SnInTa₆ (Pm3̄) / DFT (r2SCAN) / average DOS within approximately ±0.4 eV of the Fermi level: 1.071 states/eV per atom
TaZr₂S₆ (C2/m), isolated sheet, layer number N = 1 / vdW-DF-C09 / average DOS within approximately ±0.2 eV of the Fermi level: 0.355 states/eV per atom
VNbLi₂Se₄ (P6̄m2) / vdW-DF3-opt1 (remark: doubtful: it includes the strain energy of another functional's geometry) / ΔHf: -1.10 eV/atom
ZnRh₂B (Cmcm), (110) surface plane, 5.6 Å thick film / DFT-PBEsol / surface energy: 2.34 J/m2